Simulation summary

HSE06 hybrid DFT run on Ni₃Te₂ in P2₁/m, r2SCAN structure, axes b < a < c finished: average Fermi velocity = 5.05 ×10⁵ m/s
r²SCAN with spin–orbit coupling run on PdMgLiSb in F4̄3m, r2SCAN structure (remark: the lattice has imaginary phonons at 295 K in one or more functionals) finished: average Fermi velocity = 5.54 ×10⁵ m/s
r2SCAN meta-GGA run on SrPtIn2 in Cmcm, r2SCAN structure, axes a < c < b finished: average Fermi velocity = 6.95 ×10⁵ m/s
r²SCAN with spin–orbit coupling run on CaAu2Si2 in I4/mmm, r2SCAN structure finished: average Fermi velocity = 9.56 ×10⁵ m/s
LAK run on Rh₂LaGe₂ in I4/mmm, r2SCAN structure finished: average Fermi velocity = 5.68 ×10⁵ m/s
DFT (PBEsol) run on BeAu₂ in I4/mmm, r2SCAN structure finished: average Fermi velocity = 12.5 ×10⁵ m/s
HSE06 hybrid DFT run on NiAs-type SnCu, r2SCAN structure finished: average Fermi velocity = 14.6 ×10⁵ m/s
DFT (PBEsol) run on PtBi2 in P31m, r2SCAN structure (remark: without dispersion, so weakly bound layers or chains may lie too far apart) finished: average Fermi velocity = 6.13 ×10⁵ m/s
r²SCAN with spin–orbit coupling run on NiZr₂P₂ in P6₃/mmc, r2SCAN structure finished: average Fermi velocity = 5.11 ×10⁵ m/s
r²SCAN with spin–orbit coupling run on L12 Ir₃Sc, r2SCAN structure finished: average Fermi velocity = 4.39 ×10⁵ m/s
r2SCAN meta-GGA run on AlPtLa in Pnma, r2SCAN structure, axes b < a < c finished: average Fermi velocity = 4.16 ×10⁵ m/s
LAK run on Pb₅Ba₃ in Cmcm, r2SCAN structure, axes b < a < c finished: average Fermi velocity = 3.75 ×10⁵ m/s
DFT (PBEsol) run on BiAuCa in P6₃mc, r2SCAN structure (remark: without dispersion, so weakly bound layers or chains may lie too far apart) finished: average Fermi velocity = 5.70 ×10⁵ m/s
LAK run on Pt₂Si₃ in P6₃/mmc, r2SCAN structure finished: average Fermi velocity = 10.1 ×10⁵ m/s
r²SCAN with spin–orbit coupling run on B2 PdLi, r2SCAN structure finished: average Fermi velocity = 10.8 ×10⁵ m/s
DFT (PBEsol) run on Ta₅Ge₃ in I4/mcm, r2SCAN structure finished: average Fermi velocity = 3.19 ×10⁵ m/s